formula & symmetry & functional & result \\
\hline
rhombohedral Al$_5$As$_4$Ga$_3$Sb$_4$ & R3m, No. 160 & PET-OMAD-S (machine-learned potential) & E$_f$ -0.21 eV atom⁻¹ \\
hexagonal CoPd$_5$ & P$\bar{6}$2m, No. 189 & DFT (PBEsol) & elastic constant C$_{13}$ 146.8 GPa; elastic constant C$_{33}$ 320.4 GPa; elastic constant C$_{44}$ 41.21 GPa; largest atomic spin magnetic moment 2.214 Bohr magnetons; ν (Hill average) 0.367; speed of sound (longitudinal, polycrystalline) 4.945 km s⁻¹ \\
tetragonal Ge$_2$Pd$_2$Y & I4/mmm, No. 139 & DFT (r2SCAN) & lowest optical-branch frequency at the BZ center (negative for an imaginary mode) 76.77 cm⁻¹ \\
rhombohedral Cl$_2$HLa & R3m, No. 160 & PBEsol+D3 & E$_f$ -1.95 eV atom⁻¹ \\